DFT results

vdW-DF2 predicts that Nb5CrN6 (niobium chromium nitride) in #12 (remark: not the ground state; doubtful: it includes the strain energy of another functional's geometry) has a ΔH_f of -0.7 eV/atom.